First-principles data

r2SCAN meta-GGA gives the Ni-Au-In compound Ni4Au3In3 [P2/m] an average Au-site bond length (first coordination sphere) of 2.795 Å.

r2SCAN meta-GGA gives Au3POSe3 [Cm] an average Au-site bond length (first coordination sphere) of 2.758 Å.

HSE06 hybrid DFT gives Au4B4TeSSe6 [P1] (remark: doubtful: the result may have an error that comes from the set-up or the analysis) an average Au-site bond length (first coordination sphere) of 2.747 Å.

DFT (PBEsol) gives Au5PS4Cl2 [Cm] (remark: doubtful: a label or description may not fit the structure that was computed) an average Au-site bond length (first coordination sphere) of 2.530 Å.

DFT (PBEsol) predicts that Au2C3S3 [P-1] (remark: doubtful: the result may have an error that comes from the set-up or the analysis) has an average Au-site bond length (first coordination sphere) of 2.439 Å.